DFT results

formula  space group  system  method  calculated band gap [eV]
(001) WZrGe surface  Pnma, #62  12.4 Å thick  HSEsol+SOC  0.00
Zn12SiGe5O24  P1, #1  -  hybrid DFT (HSE06)  4.17